DFT results

We ran rev-vdW-DF2 on Pu1 Rh3 (Pm-3m, #221) (remark: doubtful: it includes the strain energy of another functional's geometry) and found that its enthalpy of formation is -0.25 eV per atom. As measured, it has a formation enthalpy of -198 kJ/mol (298 K, Knudsen effusion mass spectrometry).
We ran DFT-r2SCAN on the (11-20) surface of VFe4AlSi2 (R-3m) (7.8 Å film) (remark: doubtful) and found that its E_vac − E_F is 4.85 eV.
We ran DFT-r2SCAN on ordered CsMg₀.₅Zn₀.₅AgS₂ (C222, #21) and found that its enthalpy of formation is -1.07 eV per atom.
When neutral oxygen in an interstitial position in Al3 In3 P4 Sb2 (P1, #1) (24-atom cell, μ_i = μ_i(pure element)) is calculated with DFT-PBEsol, the defect formation enthalpy ΔH_f is -1.81 eV.
We ran DFT-HSE06 on a neutral vacancy on the palladium sublattice (next to 2 Co, 6 Ni and 5 Pd) in Co3 Ni5 Pd2 (Cm, #8) (30 atoms per supercell) (remark: doubtful: the cells may be in different spin or electronic states, so their differences needn't come from the stated change) and found that its density of states within about 0.4 eV of the Fermi energy is 0.307 states/eV per atom, its spin polarisation in the vicinity of the Fermi level is -25.54 %, its net μ_spin per cell is 32.98 μB and its largest local magnetic moment (spin contribution) is 2.340 μB.
We ran MS-PBEl on ordered Hf₀.₈₇₅Zr₀.₁₂₅Si (Cm, #8) and found that its density of states within about 0.4 eV of the Fermi energy is 0.268 states/eV per atom.
When Ni3 Pt1 (P6₃/mmc, #194) is calculated with DFT-PBEsol, the mean atomic volume is 11.7 Å³ per atom.
We ran DFT (LDA) on the Ba1 Cu1 Sn2 (001) surface (Cmcm, #63) (4.6 Å thick film) and found that its E_vac − E_F is 3.51 eV.
We ran revTPSS on a neutral vacancy on the aluminum sublattice (site 2 of 3) in Al5 In1 P6 (C222, #21) (24-atom cell, μ_i = μ_i(pure element)) (remark: doubtful: it includes the strain energy of another functional's geometry) and found that its defect formation enthalpy ΔH_f is 3.87 eV.
When ZrTeSe4 (P2/m) is calculated with mTASK (remark: doubtful), the hole conductivity effective mass (directional harmonic mean) is 0.367 m_e.
We ran r2SCAN+SOC on a platinum atom occupying a copper lattice site in Ag5 Cu1 (Amm2, #38) (substitution level 1/6) (remark: doubtful: it includes the strain energy of another functional's geometry) and found that its substitution energy is -0.53 eV.
When Mn3 Si4 V9 (Pm-3m, #221) is calculated with DFT-PBEsol, the mean atomic volume is 12.1 Å³ per atom.